Q: What does r2SCAN+rVV10//rev-vdW-DF2 give for the dissociation of adsorbed SiCl₂SiCl₃ into adsorbed SiCl₃ and SiCl₂ on the Si-terminated (112) surface of tetragonal MoSi₂ (remark: the same calculation in rev-vdW-DF2 missed its lab check; only an estimate, as no saddle converged)?
A: The activation barrier from the adsorbed reactant is 0.67 eV.

Task: estimate the a mean-field microkinetic model on optB88-vdW//rev-vdW-DF2 (worse than guessing on published processes) result for thermal ALD of Mo on Mo(321) from MoH2Cp2, then O2, then H2 (doses: 10 Pa for 2 s then 100 Pa for 10 s then 100 Pa for 10 s, with 5 s purges) (remark: this model missed its lab check; every site acts as a step edge in the model; the precursor already loosens a ligand as it lands; the model has no sink for the precursor's carbon, so any that stays limits growth; saturation is unsure, as dense layers rebuild the surface; self-limited growth, with solid MoO2 favoured).
Answer: net Mo growth per cycle (100 °C) 0.42 atoms/nm² and net Mo growth per cycle (200 °C) 2.0 atoms/nm²